Simulation summary

With PBEsol, we obtain for ordered Zr0.2Ti0.8N [R-3m] (uniaxial strain ∥ [0001]: +2%) a D(E) averaged from about 0.2 eV below to about 0.2 eV above EF of 0.412 states/eV per atom, a strain energy Es of 4.594 meV per atom and a uniaxial stress (tension positive) of 7.705 GPa.